N2* on NH-precovered Mo(110), 12.5 NH nm⁻², A = 1.12 nm² / rev-vdW-DF2 / net Bader charge on the adsorbate: -0.41 e / work function change on adsorption: 0.30 eV / highest harmonic wavenumber of the adsorbate: 2028 cm-1
an isolated pair of neutral N and Na atoms, lowest electronic state found, classical scattering by the repulsive part of the potential, by centre-of-mass energy / scalar-relativistic PBE0 (remark: not checked against measurements) / momentum-transfer cross section (at 100 eV): 1.60 Å² / momentum-transfer cross section (at 300 eV): 0.827 Å² / momentum-transfer cross section (at 1000 eV): 0.349 Å² / momentum-transfer cross section (at 3000 eV): 0.123 Å²
amorphous InGaZnO4 with 6.9 OH groups/nm², surface Ga atom (bonded to 3 O, and to O of the adsorbate; 1.1 Å below the adsorbate-free surface's top heavy atom) beside the adsorbed product of the step O-GaMe2* + H2O → O-GaMe(OH)* + CH4 (earlier: GaMe3 binds at O-H and loses Me as CH4), adsorbed at an areal density of 0.86/nm² / r2SCAN on r2SCAN+rVV10 geometries (remark: one small patch, and a learned potential made the glass; the surface is metastable, as it has a lower form; the product may have lower forms) / Bader charge of Ga (ground state): 1.91 e / Bader charge of Ga (with the core hole, counting its charge): 2.31 e
bare W(110), C atom (bonded to H and 2 C, and to W of the surface; one of 2 alike) of intact adsorbed PhSH, coverage 0.88 per nm² / r2SCAN ΔSCF on r2SCAN+rVV10 geometries (remark: not checked against measurements; at best metastable, as a reacted form is lower) / core-level C 1s binding-energy shift (relative to C bonded to H and 2 C in gaseous PhSH, 1.39 and 1.39 Å from its heavy neighbours, after adding the adsorbate-free surface's work function): -1.52 eV / initial-state part of the C 1s shift (relative to C bonded to H and 2 C in gaseous PhSH, 1.39 and 1.39 Å from its heavy neighbours, after adding the adsorbate-free surface's work function): 1.24 eV / final-state (screening) part of the C 1s shift (relative to C bonded to H and 2 C in gaseous PhSH, 1.39 and 1.39 Å from its heavy neighbours, after adding the adsorbate-free surface's work function): -2.76 eV
O substituting for one Al atom at a depth of 4.4 Å in Al/Ir-terminated IrAl(110), O displaced from the lattice site after relaxation / RPBE on rescaled rev-vdW-DF2 geometries (remark: the same calculation in rev-vdW-DF2 missed its lab check on pure metals; a whole plane shifted sideways, so it may depend on the slab's size) / substitution energy (O taken from gaseous H2O minus H2, Al returned to solid Al): 6.00 eV
decomposition of surface-bound AlHI2 to surface-bound AlI2 and hydrogen adatom on Cu(111) / rev-vdW-DF2 (remark: this method missed its lab check) / activation barrier from the adsorbed reactant: 0.28 eV / energy of the transition state relative to the gas-phase reactant: -1.94 eV
amorphous TiO2 with 4.1 OH/nm², reaction [C2H5O]* + HfCl4 → Cl* + [C2H5O]HfCl3 at a full inhibitor layer of ethanol (bound by EtOH + OH* → C2H5O* + H2O; 4.1 per nm²), supercell area of 1.46 nm² / optB88-vdW//r2SCAN+rVV10 (remark: not checked against measurements; one patch of a glass that a learned potential made) / reaction energy (from the separated reactants to the separated products): -0.02 eV
amorphous 1:3:6 indium-gallium-zinc oxide, Zn atom (bonded to 4 O; to 3 O without the defect; 3.98 Å from the defect) at an O vacancy (charge 0; the missing O was bonded to 1 Ga and 3 Zn; nearest metals Zn at 1.4 Å, Zn at 1.6 Å, Zn at 2.0 Å, Ga at 2.5 Å and Zn at 2.9 Å) / r²SCAN (remark: not checked against measurements; a learned potential made the glass; with the core hole its sign may differ) / initial-state Zn 1s binding-energy shift (relative to its element's mean in the defect-free film): -0.08 eV / initial-state Zn 1s binding-energy shift (relative to the same atom without the defect): -0.36 eV
Si(100)-(2×1), with one Cl on each dimer atom, etch step Cl(g) → Cl (on its neighbour Si), with the surface's Ge-Si (the named bond) parted (the first reaction of Cl• near the Ge-Si dimer bond of (*Si)2(*SiCl)GeCl; Ge in place of the reacting Si atom), 1.18 nm² cell / r2SCAN+rVV10 (remark: this method missed its lab check on barriers; another bond may react more easily; its electronic state is in doubt; semilocal DFT tends to lower or remove radicals' barriers; the etchant has already bound at the start; the path was followed in a higher electronic state; the saddle covers only part of the step; the saddle may be that of another motion) / reverse barrier: 0.67 eV
pentatungsten trisilicide [I4/mcm] / rev-vdW-DF2 / formation energy: -0.14 eV/atom; vs experiment: formation enthalpy -135.1 kJ/mol (tetragonal, 298 K)
elementary step CH3C(CH)C(CH)CH3* + O* → CH3C(C)C(CH)CH3* + OH* on Ru(10-11) / rev-vdW-DF2 (remark: not checked against measurements) / reaction energy (each species adsorbed separately): -0.06 eV
non-crystalline Al2O3 layer over a non-crystalline InGaZnO4 underlayer, O atom (bonded to 1 H at 0.98 Å, 1 Ga at 1.88 Å and 1 Zn at 2.02 Å; bonded to the added H; 2.2 Å into the amorphous InGaZnO4 from the interface) at Si on Ga's site with added H (charge +2; 2.2 Å into the amorphous InGaZnO4 from the interface) in a stack / r2SCAN ΔSCF on HSE06 geometries (remark: atoms' shifts narrowly missed their lab check; one small model of the interface; includes a wider rearrangement of the stack) / core-level O 1s binding-energy shift (relative to the same atom without the defect): 1.82 eV